{"compound": "amorphous Al₂O₃ with 7.2 OH per 100 Å² of surface", "system": "reaction O-H* + SiMe2(NMe2)2 → O-SiMe2(NMe2)* + HNMe2 (SiMe2(NMe2)2 = bis(dimethylamino)dimethylsilane), 1.11 nm² cell, gas at 10 Pa", "method": "transition-state theory on optB88-vdW//r2SCAN+rVV10", "remark": "not checked against measurements; one patch of a glass that a learned potential made; the slab has a lower form", "base-10 logarithm of the product desorption rate constant in s⁻¹ at 250 °C": 13.0}
{"compound": "clean Cu(111)", "system": "(benzene)(1,3-cyclohexadiene)ruthenium adsorbed on a full inhibitor layer of butanethiol (bound by BuSH → C4H9S* + ½ H2; 6.1 per nm²), 1.48 nm² cell", "method": "transition-state theory on optB88-vdW//r2SCAN+rVV10", "remark": "not checked against measurements; with estimated vibrations", "log10 of the first-order rate constant for molecular desorption in s⁻¹ at 150 °C": 12.9}
{"compound": "amorphous HfO₂ with 6.7 OH per 100 Å² of surface", "system": "tris(methylcyclopentadienyl)yttrium adsorbed on a full inhibitor layer of butanethiol (bound by BuSH + OH* → C4H9S* + H2O; 3.3 per nm²), 1.19 nm² cell", "method": "r2SCAN+rVV10", "remark": "not checked against measurements; crowded by its periodic images; one patch of a glass that a learned potential made", "E_ads of the molecule (negative = bound) [eV]": -0.92}
{"compound": "amorphous SiO₂ with 4.1 OH per 100 Å² of surface", "system": "dicarbonyl(cyclopentadienyl)cobalt adsorbed on a full inhibitor layer of acetic acid (bound by AcOH + OH* → C2H3O2* + H2O; 3.4 per nm²), less one molecule per cell,, 1.45 nm² cell, gas at 10 Pa", "method": "transition-state theory on HSE06-D3(BJ)//r2SCAN+rVV10", "remark": "not checked against measurements; one patch of a glass that a learned potential made; the slab has a lower form; with estimated vibrations", "log₁₀ of the equilibrium fractional surface coverage of the undissociated molecule at 250 °C, reactions excluded": -7.5}
{"compound": "TiN(111), with a full layer of O in the places of the next N, and H on one O in three, carrying the product of Ru(chd)(CO)3 → Ru(chd)(CO)2* + CO", "system": "reaction Ru(chd)(CO)2* + H2 → RuH(CO)2(chd·H)* (and then RuC8H10O2 leaves to the gas), 0.93 nm² cell", "method": "rev-vdW-DF2//r2SCAN+rVV10", "remark": "not checked against measurements", "ΔE_rxn (separated reactants → adsorbed products) [eV]": -0.41, "reaction energy to the fully separated products, referenced to the separated reactants [eV]": 0.42, "product desorption energy [eV]": 0.83}
{"compound": "OH-terminated wurtzite ZnO(0001) with a bridging hydroxyl density of 5.6 nm⁻²", "system": "bis(ethylcyclopentadienyl)ruthenium adsorbed on a full inhibitor layer of butanethiol (bound by BuSH + OH* → C4H9S* + H2O; 5.5 per nm²), less one molecule per cell,, 1.44 nm² cell", "method": "r2SCAN+rVV10", "remark": "not checked against measurements; the polar slab has an unscreened field", "E_ads of the molecule (negative = bound) [eV]": -0.59}
{"compound": "clean Ru(0001)", "system": "reaction Ru(tmm)(CO)3 → Ru(tmm)(CO)2* + CO* (Ru(tmm)(CO)3 = tricarbonyl(trimethylenemethane)ruthenium) at a full inhibitor layer of benzoic acid (bound by PhCOOH → C7H5O2* + ½ H2; 1.9 per nm²), 1.57 nm² cell", "method": "r2SCAN+rVV10", "remark": "not checked against measurements; the inhibitors move aside, over an unknown barrier; the top is only an upper limit; the top may be a constrained point on the way into the layer", "saddle-point energy relative to the isolated reactants [eV]": 1.07, "ΔE_TS, inhibited minus uninhibited surface, each at its best site [eV]": 5.01}
{"compound": "Mo(110), with half a layer of O in threefold hollows (2×1)", "system": "reaction [C6H6N]* + HfCl4 → Cl* + [C6H6N]HfCl3* at a full inhibitor layer of aniline (bound by aniline → C6H6N* + ½ H2; 3.9 per nm²), 1.82 nm² cell, gas at 10 Pa", "method": "transition-state theory on r2SCAN+rVV10", "remark": "not checked against measurements; from a constrained structure, not a true saddle; the top may be a constrained point on the way into the layer; with estimated vibrations", "Arrhenius parameter E_a for the rate constant from the adsorbed state at 250 °C [eV]": 1.39, "log10(ν / s⁻¹) of the reaction out of the adsorbed state at 250 °C": 13.5, "log10 k_fwd (k_fwd in s⁻¹, adsorbed reactant) at 250 °C": 0.1, "log10 k_r (reverse reaction, k_r in s⁻¹) at 250 °C": -3.9, "decadic logarithm of the reaction probability per incident molecule at 250 °C": -12.6}
{"compound": "clean W(110)", "system": "reaction Y(MeCp)3 → C18H20Y* + H* (by C-H scission; Y(MeCp)3 = tris(methylcyclopentadienyl)yttrium) at a full inhibitor layer of (dimethylamino)trimethylsilane (bound by SiMe3(NMe2) → SiC5H14N* + ½ H2; 2.0 per nm²), less one molecule per cell,, 1.48 nm² cell, gas at 10 Pa", "method": "transition-state theory on optB88-vdW//r2SCAN+rVV10", "remark": "not checked against measurements; assumes that the H is carried off; with estimated vibrations", "log10 of the net rate per site in s⁻¹ at 150 °C, ignoring competing reactions": -0.8, "log10 of the net rate per site in s⁻¹ at 250 °C, ignoring competing reactions": 1.8, "log10 of the net rate per site in s⁻¹ at 350 °C, ignoring competing reactions": 3.5}
{"compound": "amorphous InGaZnO₄ with 6.9 OH per 100 Å² of surface", "system": "reaction MoF6 → MoF5* + F* (with one of the surface's O pulled off it and onto the Mo), 1.16 nm² cell, gas at 10 Pa", "method": "transition-state theory on HSE06-D3(BJ)//r2SCAN+rVV10", "remark": "r2SCAN+rVV10 missed its lab check on sticking probabilities; a lower, reacted state exists; an approximate top, which may be no true saddle; one patch of a glass that a learned potential made; other bonds change too; the saddle covers only part of the step; the saddle may be that of another motion; the slab has a lower form; with estimated vibrations", "log10 k_r (reverse reaction, k_r in s⁻¹) at 250 °C": 10.4}
{"compound": "bare Pt(111)", "system": "reaction Ru(tmm)(CO)3 → C7H5O3Ru* + H* (by C-H scission; Ru(tmm)(CO)3 = tricarbonyl(trimethylenemethane)ruthenium) at a full inhibitor layer of pyridine (bound by pyridine → C5H4N* + ½ H2; 4.2 per nm²), less one molecule per cell,, 1.67 nm² cell, gas at 10 Pa", "method": "transition-state theory on optB88-vdW//r2SCAN+rVV10", "remark": "not checked against measurements; from a constrained structure, not a true saddle; the inhibitors move aside, over an unknown barrier; the rate leaves out the wait in a deeper state, so may be far too fast; the top may be a constrained point on the way into the layer; with estimated vibrations", "Arrhenius parameter E_a for the rate constant from the adsorbed state at 250 °C [eV]": 1.18, "log10 k_fwd (k_fwd in s⁻¹, adsorbed reactant) at 250 °C": 0.8, "log10 k_r (reverse reaction, k_r in s⁻¹) at 250 °C": -3.2, "decadic logarithm of the reaction probability per incident molecule at 250 °C": -10.9}
{"compound": "hydroxylated rutile SnO2(110), with 4.7 terminal OH and 4.7 bridging OH per nm²", "system": "reaction O-H* + MoO2Cl2 → O-MoOCl2(OH)*, 1.29 nm² cell, gas at 10 Pa", "method": "transition-state theory on optB88-vdW//r2SCAN+rVV10", "remark": "r2SCAN+rVV10 missed its lab check on sticking probabilities; a lower path may exist; other bonds change too; sensitive to the slab's thickness; the product can fall back, so it assumes a further step that takes 1 s; the product is barely a minimum; with estimated vibrations", "log10 of the net rate per site in s⁻¹ at 150 °C, ignoring competing reactions": -4.6, "log10 of the net rate per site in s⁻¹ at 250 °C, ignoring competing reactions": -6.3, "log10 of the net rate per site in s⁻¹ at 350 °C, ignoring competing reactions": -7.4, "log10 of the net rate per site in s⁻¹ at 450 °C, ignoring competing reactions": -8.2}
{"compound": "bare TiSi₂(001) in the C54 phase", "system": "reaction C4H9S* + H2O → BuSH + OH* at a full inhibitor layer of butanethiol (bound by BuSH → C4H9S* + H*; 5.1 per nm²), 1.57 nm² cell", "method": "optB88-vdW//r2SCAN+rVV10", "remark": "r2SCAN+rVV10 missed its lab check on layers' densities and losses; the slab has a lower form", "ΔE_rxn (separated reactants → adsorbed products) [eV]": -0.12, "reaction energy to the fully separated products, referenced to the separated reactants [eV]": 0.84, "reaction energy from the separated reactants to the separated products, with the surface annealed [eV]": 0.89, "product desorption energy [eV]": 0.96}
{"compound": "hydroxylated hexagonal La2O3(0001), with 10.0 OH per nm²", "system": "reaction Ru(tmm)(CO)3 → RuC7H6O3* (in which the surface's O-H bond parts; Ru(tmm)(CO)3 = tricarbonyl(trimethylenemethane)ruthenium) at a full inhibitor layer of aniline (bound by aniline + OH* → C6H6N* + H2O; 3.3 per nm²), less one molecule per cell,, 1.20 nm² cell", "method": "optB88-vdW//r2SCAN+rVV10", "remark": "not checked against measurements; other bonds change too; the slab has a lower form; the surface has many forms, and lower ones may exist", "ΔE_rxn (separated reactants → adsorbed products) [eV]": -0.78}
{"compound": "uncovered cubic TaN(100) in a distorted form", "system": "reaction [C4H9O3P]H* + HfCl4 → [C4H9O3P]HfCl3* + HCl at a full inhibitor layer of butylphosphonic acid (bound by BuPO3H2 → PC4H10O3* + ½ H2; 5.2 per nm²), less one molecule per cell,, 1.54 nm² cell, gas at 10 Pa", "method": "transition-state theory on r2SCAN+rVV10", "remark": "not checked against measurements; from a constrained structure, not a true saddle; its electronic state is in doubt; the ideal slab's distortion is peculiar to this cell; the reference layer relaxed to a lower form; with estimated vibrations", "Arrhenius parameter E_a for the rate constant from the adsorbed state at 250 °C [eV]": 1.89, "log10(ν / s⁻¹) of the reaction out of the adsorbed state at 250 °C": 11.6, "log10 k_fwd (k_fwd in s⁻¹, adsorbed reactant) at 250 °C": -6.6, "decadic logarithm of the reaction probability per incident molecule at 250 °C": -19.2}